Computed values

At the PBEsol on HSE06 geometries level, Al incorporated on the Si sublattice in sinoite (Si2N2O) (charge +1, spin 1, about C1 symmetry, nucleus: Si with 1 O at 1.60 Å and 3 N at 1.70 to 1.77 Å, 1.77 Å from the atom with the most spin) shows a spin-up minus spin-down electron count in the atom's Voronoi cell of 0.000 electrons.
According to r²SCAN, a pair made of N incorporated on the S sublattice and Ta incorporated on the Mo sublattice in 2H-MoS2 [P63/mmc, no. 194] (2H polytype, at the measured lattice, charge 0, Cs symmetry, local vibrational mode: the highest of 4, mainly a stretch of Ta-N) has a harmonic wavenumber of 616 1/cm and a harmonic vibrational frequency with the defect's ¹⁴N replaced by ¹⁵N of 596 1/cm.